Calculated properties

NaMgCuF6 (space group P312), (11-20) slab, 5.1 Å thick film; r2SCAN meta-GGA (remark: doubtful: the run may have ended in a false, metastable or unconverged electronic or spin state); net magnetization 0.00 μB per atom
HfZn3Ga3 (space group R-3m); r2SCAN+SOC; mean density of states in a window of roughly ±0.4 eV centred on E_F 0.259 states/eV per atom
Ru2Si (space group Pnma); GGA-PBEsol; mean density of states in a window of roughly ±0.4 eV centred on E_F 0.779 states/eV per atom
TiMo2Mn (space group F-43m), Ni substituting for Mn, 1 in 8; r2SCAN meta-GGA; mean density of states in a window of roughly ±0.4 eV centred on E_F 0.688 states/eV per atom
M'-LuTaO4 (space group P2/c), In substituting for Lu, 1 in 4; HSE06 hybrid DFT; computed widest band gap in the vicinity of the Fermi level 5.535 eV; computed gap between the highest occupied and lowest unoccupied levels 5.535 eV
TaWS4 (space group Pmmn), Nb_Ta, 1 out of 4; PBEsol+DMFT; maximum long-time d-shell magnetic moment in the paramagnetic phase 0.154 Bohr magnetons; largest equal-time local magnetic moment of any d shell 1.685 Bohr magnetons
Hf2SnSe6 (space group C2/m), freestanding sheet, 1 layer thick; optB88-vdW; formation energy per atom -0.94 eV atom⁻¹
La6IrCoPt2 (space group R3), Ca_La (site 2 of 2), 1 out of 24; SG4; mean density of states in a window of roughly ±0.4 eV centred on E_F 0.745 states/eV per atom
Au6Cu7 (space group R-3m), (10-11) slab, 8.4 Å thick film; HSE06 hybrid DFT; computed E_gap 0.00 eV
La2Cu3Al (space group P63/mmc), (10-10) slab, 14.4 Å thick film; vdW-DF2; computed E_gap 0.00 eV
Sn6Ge14As (space group Cm), intermediate pair; HSE06 hybrid DFT (remark: doubtful: it includes the strain energy of another functional's geometry); pair binding energy (negative = bound) 0.430 eV
BaYAgSe3 (space group Cmcm), (110) slab, 4.0 Å thick film; HSE12s; computed smallest valence-to-conduction band gap at the same k-point 1.933 eV